DFT results

[LDA+U] Zn3MoN4 [Pmn21], S substituting for N (site 2 of 3), 1 in 16: net spin moment of the cell = 0.999 μB, largest spin moment on one atom = 0.557 μB